Computed values

1. rearranged form of fluorinated rutile TiO2(110), with terminal F and bridging F, after replacing 5.2 O per nm² by 2 F each, 1.15 nm² slab cell: RPBE//r²SCAN+rVV10 (remark: a rebuilt layer, which a real surface needn't reach; sensitive to the slab's thickness) shift of the vacuum level from the unmodified surface (against the potential deep in the slab) 0.40 eV
2. gaseous Sb(OMe)3, name: trimethoxoantimony: binary-encounter-Bethe (BEB) theory on Hartree-Fock orbitals with an ωB97M-V threshold (remark: not checked against measurements) peak total electron-impact ionization cross section 16.2 Å², electron energy at the peak of the ionization cross section 82 eV
3. AbA/CaC/AcA/CbC-stacked 4-layer MoS2, stacking sequence read from the bottom up, capital letters denote anions: LDA (remark: not checked against measurements) spacing between the facing atomic planes of layers 1 and 2 (from the bottom) 2.895 Å, spacing between the facing atomic planes of layers 2 and 3 (from the bottom) 2.931 Å, spacing between the facing atomic planes of layers 3 and 4 (from the bottom) 2.895 Å
4. amorphous oxide with a metal composition of In:Ga:Zn = 4:2:3, nearest metal to an H on metal at an O vacancy holding two H (charge 0): r²SCAN ΔSCF (remark: not checked against measurements; a learned potential made the glass) core-level In 3d binding-energy shift (relative to its element's mean in the defect-free film, mean over 8 sites where that is In) -0.02 eV, core-level In 3d binding-energy shift (relative to its element's mean in the defect-free film, lowest of 8 sites where that is In) -0.28 eV, core-level In 3d binding-energy shift (relative to its element's mean in the defect-free film, highest of 8 sites where that is In) 0.13 eV, scatter (1σ) of the core-level In 3d binding-energy shift (over 8 sites where that is In) 0.13 eV
5. 2×1-reconstructed (100) face of silicon with one hydrogen atom chemisorbed on every dimer atom, band of the rock of CH3 bonded to C (mixed with the C-C stretch of CH3 bonded to C; N-C stretch of CH3 bonded to N; the 3rd highest in wavenumber of 4 such; one mode per cell) at the reacting site after the step Si-H* + Hf(NEtMe)4 → Si-Hf(NEtMe)3* + HNEtMe, 1.2 nm² per periodic cell: r²SCAN+rVV10 (remark: the product may have lower forms) share of the named motion in the band 20 %
6. Al3Sc in Pm-3m, Ti on Sc's site at the coherent twin boundary on (111): r2SCAN Bader charge of Ti (on the site nearest the fault plane) 0.97 e, distance from Ti to its nearest atom (on the site nearest the fault plane) 2.838 Å, Bader charge of Ti (far from the fault) 0.94 e, distance from Ti to its nearest atom (far from the fault) 2.846 Å, relaxation volume (far from the fault) -6.9 Å³
7. molybdenum (Mo) in Im-3m, no. 229, step edge parallel to [0-11] (vicinal tilt toward (100)) between (211) terraces, vicinal model: unreconstructed (833), single-height steps, terrace width = 9.9 Å: RPBE on rescaled PBEsol geometries (remark: such dipoles came out smaller than the few measured ones) step dipole moment per period (positive if it lowers the work function) 0.157 D
8. the reaction 1/2 [RhCl(CO)2]2(g) + 1/3 H2(g) → Rh(s) + 2 CO(g) + 2/3 HCl(g) + 1/3 Cl(g): ωB97M-V with measured sublimation enthalpies (remark: this method missed its lab check) reaction enthalpy at 298 K 1.28 eV